When the reaction Hf(MeCp)2Me2 → C14H19Hf* + H* (by C-H scission; Hf(MeCp)2Me2 = dimethylbis(methylcyclopentadienyl)hafnium) at a full inhibitor layer of butanethiol (bound by BuSH → C4H9S* + ½ H2; 6.1 per nm²), less one molecule per cell, on bare Cu(111) (1.48 nm² cell) is calculated with r2SCAN+rVV10 (remark: an unconfirmed saddle), the net Bader charge of the reacting C atom at the TS is -0.07 e and the net Bader charge of the reacting H atom at the TS is -0.21 e. We ran r2SCAN+rVV10 on the reaction Mo(PhEt)2 → C16H19Mo* + H* (by C-H scission, on the surface's metal atoms; Mo(PhEt)2 = bis(ethylbenzene)molybdenum) on distorted cubic TaN(100), bare (simulation cell cross-section 1.54 nm²) (remark: a structure isn't fully relaxed; the ideal slab's distortion is peculiar to this cell) and found that its net Bader charge of the reacting C atom at the TS is -0.47 e and its net Bader charge of the reacting H atom at the TS is -0.14 e. When the reaction C7H18NSi* + H2O → SiMe3(NEt2) + OH* at a full inhibitor layer of (diethylamino)trimethylsilane (bound by SiMe3(NEt2) → SiC7H18N* + ½ H2; 1.9 per nm²) on clean Ru(0001) (simulation cell cross-section 1.57 nm²) is calculated with r2SCAN+rVV10, the net Bader charge of the reacting C atom at the TS is -1.18 e, the net Bader charge of the reacting N atom at the TS is -1.42 e, the net Bader charge of the reacting O atom at the TS is -1.15 e and the net Bader charge of the reacting H atom at the TS is 0.47 e. We ran r2SCAN+rVV10 on the reaction Ru(EtCp)2 → C14H17Ru* + H* (by C-H scission; Ru(EtCp)2 = bis(ethylcyclopentadienyl)ruthenium) at a full inhibitor layer of acetic acid (bound by AcOH + OH* → C2H3O2* + H2O; 4.1 per nm²) on a-MoO<sub>3</sub> with 4.1 OH/nm² (Mo native oxide model) (simulation cell cross-section 1.46 nm²) (remark: one patch of a glass that a learned potential made; other bonds change too; the reference layer relaxed to a lower form) and found that its net Bader charge of the reacting C atom at the TS is 0.64 e and its net Bader charge of the reacting H atom at the TS is 0.26 e. When the reaction C2H5S2* → C2H4 + HS* + S* at a full inhibitor layer of 1,2-ethanedithiol (bound by ethanedithiol → C2H5S2* + ½ H2; 3.4 per nm²) on clean (100)-oriented TiN surface (simulation cell cross-section 1.78 nm²) is calculated with r2SCAN+rVV10 (remark: a structure isn't fully relaxed; the reference surface relaxed to a lower form), the net Bader charge of the reacting C atom at the TS is -0.01 e.